DFT results

hydroxylated α-cristobalite SiO2(101) (single silanols, 4.9 OH/nm²), V atom (in C3H7O2V; bonded to 2 O, and to 2 O of the surface) of the adsorbed product of the step O-VO(OiPr)2* + H → O-VO(OiPr)* + iPrOH (earlier: VO(OiPr)3 binds at O-H and loses OiPr as iPrOH), coverage 0.61 per nm² by HSE06 ΔSCF on r²SCAN+rVV10 geometries (remark: its lab check passed, but had no case like this; its calibration, in a metal, may not carry over; the product may have lower forms; about the mean of a spin-split line; less sure for a transition metal in a compound) -> binding energy Eb of the vanadium 2p3/2 level with respect to the vacuum level of the surface without adsorbates (calibrated to one measured line) 521.43 eV